First-principles data

Ge on Si's site next to P on Si's site in α-quartz SiO2 (P3221) (charge 0, spin 1/2, about C1 symmetry, nucleus: P with 4 O at 1.49 to 1.55 Å, part of the defect, 3.17 Å from the atom with the most spin) was studied in HSE06 (remark: this charge is never the stable one; the isotropic part lacks core polarization), where its isotropic ³¹P hyperfine coupling a equals 8.15 MHz and its axial ³¹P hyperfine coupling b (A∥ = a + 2b) equals 5.04 MHz.
Mo(321) with adsorbed SiH2Cl2 was studied in rev-vdW-DF2 (remark: this method missed its lab check; some starts fell apart, so it may be short-lived), where its adsorption energy (negative if bound) equals -0.83 eV and its formation energy (against HCl(g), SiH4(g) and H2(g)) equals -2.42 eV.
The reaction Mg* + B(CH3)3(g) → [1 B in Mg's place, with 1 CH3 adsorbed]* + Mg(CH3)2(g) at a top Mg atom (originally bonded to 5 O) on clean MgO(100) (A = 1.41 nm² per surface cell) was studied in HSE06-D3(BJ)//r²SCAN+rVV10 (remark: not checked against measurements), where its reaction energy of the conversion equals 4.40 eV.
Within LDA on r²SCAN geometries, slip along [0001] on the (10-10) plane of silicon (P63/mmc) (d = 2.21 Å between the atomic planes on either side of the cut) (remark: not checked against measurements) is found to have a unstable stacking fault energy (relaxed only along the normal) of 1235 mJ/m².
Within LC-ωPBE-D3(BJ)/SMD//B3LYP-D4 with no outer waters, [WO4]²⁻(aq) + C4H6O6(aq) ⇌ [WO2(C4H3O6)(OH)(H2O)]²⁻(aq) (ligand, in any protonation state: L-tartrate) (remark: not checked against measurements, and ωB97M-V/SMD's mean absolute error on binding constants is 8.1 log units) is found to have a log10 of the equilibrium constant at 25 °C of 13.6.
Within LDA, Lu-substituted wurtzite Al0.67Sc0.33N (8.33% cation-site substitution) (cell and ions relaxed to zero stress, single Al28Sc16Lu4N48 SQS cell) (remark: the same calculation in HSE06 missed its lab check) is found to have a computed band gap (counting any defect levels) of 3.07 eV.
an O vacancy in amorphous In-Ga-Zn oxide (In:Ga:Zn = 1:1:2) (mean over samples) was studied in HSE06 (relaxed in HSE06) (remark: a learned potential made the glass; not checked against measurements; the RPA puts such levels lower in energy), where its transition level below conduction band (+2/0, between each charge's most stable site) equals 0.01 eV.
Within HSE06, interstitial H next to interstitial N in wurtzite AlN (P63mc) (charge +1, spin 1/2, about C1 symmetry, nucleus: N with 1 N at 1.34 Å and 2 Al at 1.85 to 1.86 Å, part of the defect and with the most spin) is found to have a principal ¹⁴N hyperfine value (smallest in size) of -9.87 MHz, a principal ¹⁴N hyperfine value (middle in size) of -10.8 MHz, a principal ¹⁴N hyperfine value (largest in size) of 92.1 MHz and a core-polarization part of the isotropic ¹⁴N hyperfine coupling of -33.6 MHz.
Within ωB97M-V//ωB97X-D3(BJ), the prereaction complex for the Si(OCH3)2(CH2CH2CH3)(OSiF(OSiH3)2) + CH3OH channel of the gas-phase Si(OCH3)3(CH2CH2CH3) + SiF(OH)(OSiH3)2 reaction (singlet; second reactant: a molecular model of a silanol beside a fluoride; surface modeled: silica) (remark: not checked against measurements) is found to have an enthalpy at 298 K relative to the separated reactants of -54.2 kJ/mol.
the aqueous equilibrium [Sb(OH)3] + C6H6O2 ⇌ [Sb(C6H4O2)(OH)(H2O)] + H2O (ligand, in any protonation state: catecholate) was studied in PBE0-D3(BJ)/SMD//B3LYP-D4 with no outer waters (remark: not checked against measurements, and ωB97M-V/SMD's mean absolute error on binding constants is 8.1 log units), where its log10 of the equilibrium constant at 25 °C equals 1.4.
adsorbed Mo(CO)6 on a hydroxylated monoclinic HfO2(-111) slab with 2.3 terminal OH, 2.3 bridging OH and 2.3 H2O per square nanometre (intact molecule, surface coverage 0.76 nm^-2) was studied in rev-vdW-DF2//r²SCAN+rVV10 (remark: not checked against measurements), where its adsorption energy (negative if bound) equals -0.48 eV.
Within rev-vdW-DF2 on r²SCAN+rVV10 geometries, the reaction Si-C + HCl → Si-Cl + H-C of one molecule with one Si-C bond in hydrogenated amorphous silicon carbonitride (SiCN:H) with 39% H (modelled as Si36N22C28H54) (at one 1.87 Å bond picked as typical, with the attacked Si bonded to 1 N and 3 C, and the leaving C to 2 H and 2 Si at angles of 105°, 113° and 117° to the bond) (remark: barely checked against measurements; the glass is a bond-switching model; probably about 0.2 eV too low, to judge by coupled cluster on molecules; the highest of 2 saddles) is found to have a transition-state energy (relative to the free gas and the empty glass) of 1.77 eV and an activation barrier (from the molecule's lowest state beside the bond) of 2.12 eV.
Within optB88-vdW//rev-vdW-DF2, the elementary step SiH2OCH(CH2N(CH3)2)(CH3)* → dmap* + SiH2* on NiSi(111) with Ni/Si termination (dmap: 1-dimethylamino-2-propoxide) (remark: the same calculation in rev-vdW-DF2 missed its lab check) is found to have an activation barrier from the adsorbed reactant of 0.13 eV.
Within ωB97M-V/C-PCM//B3LYP-D4, Ga–N bond cleavage in Ga(OH)2(H2O)-NHGa(OH)2(H2O) (a cluster model of GaN) by Cl⁻ in aqueous solution (3 added explicit waters, c(etchant) = 1 mol/L, via initial addition of the new group to the metal) (remark: this method missed its lab check; in ωB97M-V/SMD it lies below a neighboring minimum, so is no barrier from that side; includes the metal's uptake of water; the metal may hold too few waters; forms with a further bridge, which can be much lower, were left out) is found to have a Gibbs energy of the first transition state relative to the separated reactants (Ga-Cl forms and H transfer, 25 °C) of -3.5 kJ/mol.
Ta–vacancy pair on the Si sublattice in ditantalum silicide (I4/mcm) was studied in r²SCAN (remark: not checked against measurements), where its migration volume (along c) equals 4.7 Å³, its Vineyard attempt frequency (along c) equals 53 THz and its magnitude of the saddle's imaginary frequency (along c) equals 5.6 THz.
Within GGA-PBEsol, the (Be(Ga) + V(Ga)) complex in wurtzite gallium nitride (in the energetically most favorable arrangement on its migration route) (remark: the pair may not be bound; a rival form or path lies close; not checked against measurements) is found to have a lowest principal value of the elastic dipole (positive if it expands the crystal) (charge -4, Fermi level at the valence band top) of -5.5 eV, a middle principal value of the elastic dipole (positive if it expands the crystal) (charge -4, Fermi level at the valence band top) of -5.0 eV and a highest principal value of the elastic dipole (positive if it expands the crystal) (charge -4, Fermi level at the valence band top) of 4.3 eV.
Within r²SCAN+rVV10, a free-standing (110) film of 8 cation layers cut from cubic (Fm-3m) ZrO2 (with 2 H2O taken up on each face per 36 Å² cell) (remark: not checked against measurements; the film left that phase as it relaxed, and what it became depends on the search; sensitive to the arrangement of H) is found to have a magnitude of the difference between its faces' vacuum levels of 0.02 eV.
A surface O atom (bonded to H, Ga and In; level with the adsorbate-free surface's top heavy atom) beside reacted acetic acid (split into C2H3O2 (on In and Zn) and H (on O)) on bare a-InGaZnO4 surface (adsorbed at an areal density of 0.86/nm²) was studied in HSE06 ΔSCF on r²SCAN+rVV10 geometries (remark: its lab check passed, but had no case like this; one small patch, and a learned potential made the glass; other products may be lower), where its core-level O 1s binding energy (from the vacuum level of the adsorbate-free surface, calibrated to one measured line) equals 538.71 eV and its core-level O 1s binding-energy shift (relative to the substrate's own line) equals 2.66 eV.
Ba2Cu3P4 (Ibam) (r2SCAN structure, axes c < a < b) was studied in LAK, where its ballistic conductance per area (across the (001) plane) equals 0.243 ×10¹⁵ S/m², its ballistic conductance per area (across the (100) plane) equals 0.280 ×10¹⁵ S/m², its ballistic conductance per area (across the (010) plane) equals 0.203 ×10¹⁵ S/m², its ballistic conductance per area (across the (110) plane) equals 0.262 ×10¹⁵ S/m², its ballistic conductance per area (across the (101) plane) equals 0.274 ×10¹⁵ S/m² and its ballistic conductance per area (across the (011) plane) equals 0.232 ×10¹⁵ S/m².
Within rev-vdW-DF2 on r²SCAN+rVV10 geometries, Rh adatom on a free-standing 1H-MoSe2 monolayer with a V_Se2 column vacancy (top and bottom Se of the same column missing) (remark: the same calculation in r2SCAN+rVV10 missed its lab check) is found to have a binding energy (at its deepest site, against the free atom, positive if bound) of 4.90 eV and an energy relative to an adatom on the pristine sheet (at its deepest site) of -1.89 eV.
Within PBEsol on HSE06 geometries, the (Al(Si) + H(i)) complex in 4H-silicon carbide (4H polytype, charge -1, spin 1/2, on the quasi-cubic site of Si, about Cs symmetry, nucleus: C with 4 Si at 1.88 to 1.91 Å, 2.3 Å from the atom with the most spin) (remark: this charge is never the stable one) is found to have an isotropic ¹³C hyperfine coupling a of 16.0 MHz, an axial ¹³C hyperfine coupling b (A∥ = a + 2b) of 3.39 MHz and a net spin on the atom (in its Voronoi cell) of 0.033 electrons.
Within HSE06 on r²SCAN geometries, an O atom (bonded to 2 In and 2 Zn; 3.35 Å from the defect) (the higher in coupling of 2 such) at interstitial H (charge -1; as a hydroxyl; nearest metals Zn at 2.3 Å, Zn at 2.4 Å, In at 2.7 Å, Zn at 2.7 Å and Zn at 2.8 Å) in amorphous In-Zn-O with In:Zn = 1:3 (remark: such values missed their lab check; a learned potential made the glass; it may ionize in a larger cell; metals trap two of the electrons, and in HSE06 such forms are almost never as stable as charge +1) is found to have a quadrupole coupling C_Q of ¹⁷O of 2.25 MHz.
Within PBE0-D3(BJ), the gas-phase reaction GaMe2(CF3) → GaMe2 + CF3 is found to have a Ga-C distance to the leaving ligand in the reactant of 2.037 Å, a total Wiberg-Mayer bond order to the leaving ligand of 0.75, a relaxed force constant of the bond that breaks of 191 N/m, a Bader charge on the leaving ligand in the reactant of -0.57 e and an electronic dissociation energy to unrelaxed fragments of 343 kJ/mol.
Cl substituting for Co at the coincidence interface of B20 CoSi(001) with two sheets of graphene (solute density one per 0.77 nm², 4:15 coincidence cell, 15° rotation, graphene strained by 0.8% and -3%) was studied in RPBE+D4 (remark: the same calculation in r2SCAN missed its lab check; an idealized interface, with no sites tried inside the graphene; the interface was relaxed in a higher electronic state; the host has moments that may be an artifact), where its Rice-Wang change in the work of separation per solute atom (negative if embrittling) (solute on the CoSi fracture surface) equals -1.69 eV.
the surface reaction IrF(ads) → Ir(ads) + F(ads) on Ir(111) was studied in RPBE//rev-vdW-DF2 (remark: the top lies below the separated reactants or products), where its activation barrier from the adsorbed reactant equals 1.50 eV.
Within r²SCAN, wurtzite Al0.67Sc0.33N doped with Ca on 12.5% of cation sites and charge-compensated by vacancies on 4.17% of the N sites (no applied stress, one quasirandom Al26Sc16Ca6N46 supercell, single-domain homogeneous reversal by way of the h-BN-type structure) (remark: the same calculation in r2SCAN+rVV10 missed its lab check; real films switch at far lower fields) is found to have an intrinsic coercive field from the path's steepest slope (forward) of 9.7 MV/cm and an intrinsic coercive field from the path's steepest slope (backward) of 6.6 MV/cm.
Within rev-vdW-DF2, monolayer MoS2 with an adsorbed Ru_4 cluster (best structure from the search, no reaction with the substrate) (remark: the same calculation in r2SCAN+rVV10 missed its lab check; rests on an intact structure that is metastable against reacting with the surface) is found to have an energy to split into adsorbed clusters of 2 and 2 atoms of 2.83 eV.
Within PBE0-D3(BJ)//ωB97X-D3(BJ), gaseous Co(C2Me2)(CO)(NO) (name: (2-butyne)(carbonyl)(nitrosyl)cobalt) (remark: not checked against measurements) is found to have a vertical ionization energy of 7.32 eV and an adiabatic ionization energy of 7.14 eV.
zinc blende AlN doped with 4.17% Cr on the cation sites (cell and ions relaxed to zero stress, single Al46Cr2N48 SQS cell) was studied in r²SCAN (remark: not checked against measurements), where its lattice constant a equals 4.378 Å.
gaseous RuI was studied in PBE0-D3(BJ) (remark: spin-orbit coupling is treated only roughly), where its energy of the broken-symmetry doublet relative to the quartet equals 65.6 kJ/mol.
Within r²SCAN-D4//ωB97X-D3(BJ), the gas-phase reaction MoO2Br2 + SiH3OH → MoO(OSiH3)(OH)Br2 (second reactant: a molecular model of a lone silanol, in its smallest model; surface modeled: silica) (remark: not checked against measurements) is found to have an activation enthalpy at 298 K (from separated reactants, singlet path) of 47.6 kJ/mol.
the gas-phase dissociative electron attachment e⁻ + WPhCl5 → WCl5⁻ + Ph was studied in ωB97M-V//ωB97X-D3(BJ) (remark: not checked against measurements; far from the other functionals), where its thermochemical threshold energy at 0 K equals -2.32 eV.